Computed values

With DFT-PBE, we obtain for C$_3$Ge$_5$Si$_2$ [R3m] a lowest optical phonon at the zone centre (negative if imaginary) of 50.21 cm⁻¹.

With DFT-r2SCAN, we obtain for corderoite (Hg3S2Cl2) [I213] (at 4 GPa) a lowest optical phonon at the zone centre (negative if imaginary) of 32.63 cm⁻¹.

With PET-MAD-S 1.6 (machine-learned potential), we obtain for rutile GeO2 [P42/mnm] (+2.25% shear strain between [100] and [001]) a lowest optical phonon at the zone centre (negative if imaginary) of 167.8 cm⁻¹.

With MACE-MPA-0 (machine-learned potential), we obtain for O$_8$TaTi$_2$Y [I-4m2] a lowest optical phonon at the zone centre (negative if imaginary) of 108.8 cm⁻¹.

With DFT-r2SCAN, we obtain for potassium antimonide (K$_3$Sb) [P6$_3$/mmc] (pressure: 4.5 GPa) a lowest optical phonon at the zone centre (negative if imaginary) of -27.81 cm⁻¹.

Calculations on hexagonal cesium cadmium bromide (-1% strain applied along the [11-20] axis) with DFT-PBE yield a lowest optical phonon at the zone centre (negative if imaginary) of 14.60 cm⁻¹, a mean electronic relative permittivity of 3.283 and a long-wavelength refractive index (mean over directions) of 1.812. In the lab, unstrained CsCdBr3 (hexagonal, P63/mmc) shows a refractive index of 1.76 (at 1000 nm).

With PET-OMat-S (machine-learned potential), we obtain for hcp Mg [P63/mmc] a lowest optical phonon at the zone centre (negative if imaginary) of 130.9 cm⁻¹.

With DFT-PBEsol, we obtain for Cl$_2$CoCrF$_2$ [Cmmm] a lowest optical phonon at the zone centre (negative if imaginary) of -31.36 cm⁻¹.

With PBE+D3(BJ), we obtain for aluminum chloride [C2/m, #12] (at 2 GPa) a lowest optical phonon at the zone centre (negative if imaginary) of 122.0 cm⁻¹, a mean electronic relative permittivity of 3.310 and a long-wavelength refractive index (mean over directions) of 1.819. In experiments on AlCl3 (C2/m) at ambient pressure, the refractive index is 1.56 (at 589 nm).

With DFT (LDA), we obtain for wurtzite AlN [P63mc] (-1.5% biaxial strain in the (0001) plane) a lowest optical phonon at the zone centre (negative if imaginary) of 232.0 cm⁻¹.

Calculations on AlO$_6$TiY$_2$ [Fm-3m] with SevenNet-0 (machine-learned potential) yield a lowest optical phonon at the zone centre (negative if imaginary) of -277.4 cm⁻¹.

Calculations on AlCuF$_{12}$Pt$_2$ [P-1] with PET-MAD-S 1.6 (machine-learned potential) yield a lowest optical phonon at the zone centre (negative if imaginary) of 81.56 cm⁻¹.

With DFT-PBEsol, we obtain for ordered ZnS$_{0.5}$Te$_{0.5}$ [R3m] (+2.25% strain applied along the [0001] axis) a lowest optical phonon at the zone centre (negative if imaginary) of 43.27 cm⁻¹.

With PET-OMat-S (machine-learned potential), we obtain for cuprite (cuprous oxide) (+1.5% equibiaxial strain in (001), other strain components zero) a lowest optical phonon at the zone centre (negative if imaginary) of 51.19 cm⁻¹.

Calculations on orthorhombic tridymite (SiO2) [C2221] with DFT-PBE yield a lowest optical phonon at the zone centre (negative if imaginary) of 43.69 cm⁻¹, a mean electronic relative permittivity of 2.188 and a long-wavelength refractive index (mean over directions) of 1.479. In experiments on SiO2 (amorphous), the electronic permittivity is 2.13 and the refractive index is 1.46 (infrared).

Calculations on Co2P [Fm-3m] (on the lattice of Ir2P) with DFT-PBEsol yield a lowest optical phonon at the zone centre (negative if imaginary) of 180.6 cm⁻¹.

With DFT-r2SCAN, we obtain for Ruddlesden–Popper KLaO$_4$Ti a lowest optical phonon at the zone centre (negative if imaginary) of 61.42 cm⁻¹.

With DFT-PBE, we obtain for Ge3Si [P-4m2] (+1% uniaxial strain along [001]) a lowest optical phonon at the zone centre (negative if imaginary) of 82.36 cm⁻¹.

Calculations on CoAl7 [P-6m2] with EAM (force field) (remark: doubtful: it relaxed to a cell whose proportions differ from the given one's by over 8%) yield a lowest optical phonon at the zone centre (negative if imaginary) of 41.42 cm⁻¹.

With PET-MAD-S 1.6 (machine-learned potential), we obtain for CuGaSeTe [I2$_1$2$_1$2$_1$] a lowest optical phonon at the zone centre (negative if imaginary) of 56.51 cm⁻¹.

Calculations on O$_7$SSi$_2$Sn$_2$ [Cm] with SevenNet-l3i5 (machine-learned potential) yield a lowest optical phonon at the zone centre (negative if imaginary) of 71.66 cm⁻¹.

With GFN1-xTB (tight binding), we obtain for a freestanding sheet of gallium nitride (GaN) a lowest optical phonon at the zone centre (negative if imaginary) of 141.7 cm⁻¹.

Calculations on GaIn$_2$Sb$_3$ [P3m1] with RPBE yield a lowest optical phonon at the zone centre (negative if imaginary) of 33.73 cm⁻¹.

With DFT-PBEsol, we obtain for CoNi$_2$Pd [F-43m] a lowest optical phonon at the zone centre (negative if imaginary) of 174.4 cm⁻¹.